Q: What does transition-state theory on r2SCAN+rVV10 give for the reaction Mo(NtBu)2(NMe2)2 → Mo(NtBu)(NMe2)2* + NtBu* (Mo(NtBu)2(NMe2)2 = bis(tert-butylimido)bis(dimethylamido)molybdenum) at a full inhibitor layer of butanal (bound by butanal → C4H7O* + ½ H2; 4.0 per nm²) on bare W(110) (1.48 nm² cell, gas at 10 Pa) (remark: not checked against measurements; from a constrained structure, not a true saddle; its electronic state is in doubt; the final products' energy is unknown; with estimated vibrations)?
A: The log10 of the net rate per site in s⁻¹ at 150 °C, ignoring competing reactions is -77.9, the log10 of the net rate per site in s⁻¹ at 250 °C, ignoring competing reactions is -64.3 and the log10 of the net rate per site in s⁻¹ at 350 °C, ignoring competing reactions is -55.0.

Q: What does transition-state theory on rev-vdW-DF2//r2SCAN+rVV10 give for the reaction OH* + BuPO3H2 → O2P(OH)Bu* + H2O (BuPO3H2 = butylphosphonic acid) on a-HfO2 with a surface OH coverage of 6.7 per nm² (in-plane cell area 1.19 nm², pressure of the gas 10 Pa) (remark: this method missed its lab check on sticking probabilities; a higher saddle may lie on the way; a lower path may exist; one patch of a glass that a learned potential made; with estimated vibrations)?
A: The log10 of the net rate per site in s⁻¹ at 150 °C, ignoring competing reactions is 4.3, the log10 of the net rate per site in s⁻¹ at 250 °C, ignoring competing reactions is 4.3, the log10 of the net rate per site in s⁻¹ at 350 °C, ignoring competing reactions is 4.3 and the log10 of the net rate per site in s⁻¹ at 450 °C, ignoring competing reactions is 4.2.

Task: estimate the transition-state theory on optB88-vdW//r2SCAN+rVV10 result for the reaction TiCl4 → TiCl3* + Cl* at a full inhibitor layer of aniline (bound by aniline → C6H6N* + ½ H2; 1.9 per nm²), less one molecule per cell, on bare (0001) face of ruthenium (in-plane cell area 1.57 nm², pressure of the gas 10 Pa) (remark: not checked against measurements; from a constrained structure, not a true saddle; other bonds change too; the product can fall back, so it assumes a further step that takes 1 s; with estimated vibrations).
Answer: log10 of the net rate per site in s⁻¹ at 150 °C, ignoring competing reactions 2.4, log10 of the net rate per site in s⁻¹ at 250 °C, ignoring competing reactions 2.1 and log10 of the net rate per site in s⁻¹ at 350 °C, ignoring competing reactions 1.9

Task: estimate the transition-state theory on r2SCAN+rVV10 result for the reaction Ru(C6H6)(chd·H)* + H2 → Ru(chd·H)(H2)* + C6H6 (with the co-reactant's H-H bond parted) on amorphous Si3N4 with 4.3 NH2 and 4.3 NH per nm², carrying the product of N-H* + Ru(C6H6)(chd) → N-Ru(C6H6)(chd·H)* (1.16 nm² cell, gas at 10 Pa) (remark: not checked against measurements; a lower path may exist; its edge-sharing tetrahedra may be unusually reactive; one patch of a glass that a learned potential made; the precursor's own reaction is doubtful; the slab has a lower form).
Answer: log10 of the net rate per site in s⁻¹ at 150 °C, ignoring competing reactions -1.3, log10 of the net rate per site in s⁻¹ at 250 °C, ignoring competing reactions -0.4, log10 of the net rate per site in s⁻¹ at 350 °C, ignoring competing reactions 0.2 and log10 of the net rate per site in s⁻¹ at 450 °C, ignoring competing reactions 0.6

Q: What does transition-state theory on HSE06-D3(BJ)//r2SCAN+rVV10 give for the reaction O-H* + HfCl4 → O-HfCl3* + HCl at a full inhibitor layer of pivalic acid (bound by tBuCOOH + OH* → C5H9O2* + H2O; 2.8 per nm²), less one molecule per cell, on amorphous SiO2 with 4.1 OH per nm² (1.45 nm² cell, gas at 10 Pa) (remark: not checked against measurements; one patch of a glass that a learned potential made; the slab has a lower form; with estimated vibrations)?
A: The log10 of the net rate per site in s⁻¹ at 150 °C, ignoring competing reactions is 4.1, the log10 of the net rate per site in s⁻¹ at 250 °C, ignoring competing reactions is 4.1 and the log10 of the net rate per site in s⁻¹ at 350 °C, ignoring competing reactions is 4.0.

Task: estimate the transition-state theory on optB88-vdW//r2SCAN+rVV10 result for the reaction [C2H5O]* + Ru(EtCp)2 → EtCp* + [C2H5O]Ru(EtCp) (Ru(EtCp)2 = bis(ethylcyclopentadienyl)ruthenium) at a full inhibitor layer of ethanol (bound by EtOH → C2H5O* + ½ H2; 5.9 per nm²) on bare (110) face of molybdenum (in-plane cell area 1.54 nm², pressure of the gas 10 Pa) (remark: not checked against measurements; a structure isn't fully relaxed; an inhibitor lifts off the surface, over an unknown barrier; from a constrained structure, not a true saddle; the final products' energy is unknown; with estimated vibrations).
Answer: log10 of the net rate per site in s⁻¹ at 150 °C, ignoring competing reactions -56.4, log10 of the net rate per site in s⁻¹ at 250 °C, ignoring competing reactions -45.9 and log10 of the net rate per site in s⁻¹ at 350 °C, ignoring competing reactions -38.7

Task: estimate the transition-state theory on rev-vdW-DF2//r2SCAN+rVV10 result for the reaction O-H* + MoCl5 → O-MoCl4* + HCl at a full inhibitor layer of acetylacetone (enol) (bound by Hacac + OH* → C5H7O2* + H2O; 3.6 per nm²), less one molecule per cell, on a-Al2O3 with a surface OH coverage of 7.2 per nm² (in-plane cell area 1.11 nm², pressure of the gas 10 Pa) (remark: not checked against measurements; a product has no bond to the surface, and might desorb; a surface atom is drawn up, over an unknown barrier; from a constrained structure, not a true saddle; one patch of a glass that a learned potential made; the slab has a lower form; the top may be a constrained point on the way into the layer; with estimated vibrations).
Answer: log10 of the net rate per site in s⁻¹ at 250 °C, ignoring competing reactions -2.1, log10 of the net rate per site in s⁻¹ at 400 °C, ignoring competing reactions -2.2 and log10 of the net rate per site in s⁻¹ at 550 °C, ignoring competing reactions -2.2

Q: What does transition-state theory on optB88-vdW//r2SCAN+rVV10 give for the reaction HfCpCl3 → HfCl3* + C5H5* (HfCpCl3 = trichloro(cyclopentadienyl)hafnium) on bare (111) face of copper (in-plane cell area 0.88 nm², pressure of the gas 10 Pa) (remark: r2SCAN+rVV10 missed its lab check on sticking probabilities; the product can fall back, so it assumes a further step that takes 1 s; with estimated vibrations)?
A: The log10 of the net rate per site in s⁻¹ at 150 °C, ignoring competing reactions is -7.1, the log10 of the net rate per site in s⁻¹ at 250 °C, ignoring competing reactions is -8.4, the log10 of the net rate per site in s⁻¹ at 350 °C, ignoring competing reactions is -9.2 and the log10 of the net rate per site in s⁻¹ at 450 °C, ignoring competing reactions is -9.8.

Task: estimate the transition-state theory on ωB97M-V//r2SCAN+rVV10 result for the reaction O-H* + RuCp2 → O-Ru(C5H5)* + CpH (RuCp2 = bis(cyclopentadienyl)ruthenium) on a-Ta2O5 with a surface OH coverage of 4.7 per nm² (in-plane cell area 1.27 nm², pressure of the gas 10 Pa) (remark: r2SCAN+rVV10 missed its lab check on sticking probabilities; one patch of a glass that a learned potential made; the slab has a lower form).
Answer: log10 of the net rate per site in s⁻¹ at 150 °C, ignoring competing reactions -11.1, log10 of the net rate per site in s⁻¹ at 250 °C, ignoring competing reactions -7.7, log10 of the net rate per site in s⁻¹ at 350 °C, ignoring competing reactions -5.8 and log10 of the net rate per site in s⁻¹ at 450 °C, ignoring competing reactions -4.5